Simulation summary

We ran r2SCAN on a Sb substitutional on Be in wurtzite beryllium oxide and found that its number of singly occupied orbitals in the +3 charge state is 0.0, its number of singly occupied orbitals in the +2 charge state is 1, its number of singly occupied orbitals in the +1 charge state is 0.0, its number of singly occupied orbitals in the 0 charge state is 1, its number of singly occupied orbitals in the -1 charge state is 0.0 and its number of singly occupied orbitals in the -2 charge state is 1.